First-principles data

With r2SCAN+U, we obtain for Mg2ScWO6 (P1) a separation of the two highest valence bands in the VBM spin channel of 2.31 eV.
With r²SCAN, we obtain for Ga3AgPd (C2/m) an electric field gradient Vzz at Pd of -2.14 ×10²¹ V/m², a quadrupole asymmetry parameter for palladium of 0.17, a magnitude of e²qQ/h at the Pd site of 34.2 MHz, a highest pure quadrupole resonance frequency of palladium of 10.2 MHz, an electric field gradient Vzz at Ag of -6.72 ×10²¹ V/m² and a quadrupole asymmetry parameter for silver of 0.71.
With r²SCAN, we obtain for LiGdOS (P4/nmm) a me* of 0.54 m_0.
With r2SCAN+rVV10, we obtain for SnFr6Cl8 (R-3) an energy above the convex hull of 43 meV per atom, a ρ of 4.88 g/cc and a ΔEf with SOC of -2.032 eV atom⁻¹.
Calculations on Au4Mg2CaBa (R-3m) with r²SCAN yield an orbital-resolved DOS at EF for Ba 5d (eV⁻¹ per Ba atom) of 0.79, an orbital-resolved DOS at EF for Ca 3d (eV⁻¹ per Ca atom) of 0.38 and an orbital-resolved DOS at EF for Au 5d (eV⁻¹ per Au atom) of 0.041.
With r²SCAN, we obtain for Ag4Hf3 (I4/mmm) a DOS at the Fermi level (SOC included) of 0.32 per eV per atom.
Calculations on In2Mg2SrBa (P-3m1) with r²SCAN yield an orbital-resolved DOS at EF for Ba 5d (eV⁻¹ per Ba atom) of 0.60, an orbital-resolved DOS at EF for Sr 4d (eV⁻¹ per Sr atom) of 0.42, an orbital-resolved DOS at EF for In 5s (eV⁻¹ per In atom) of 0.017 and an orbital-resolved DOS at EF for In 5p (eV⁻¹ per In atom) of 0.71.
With r2SCAN+rVV10 shifted to the HSE06 gap, we obtain for CsAsS2 (C2/c) a refractive index along the b axis at 589 nm of 1.99, a refractive index at 589 nm in a direction 8° from the a axis of 2.27 and a refractive index n for 589 nm light polarised almost normal to the a–b plane of 3.06.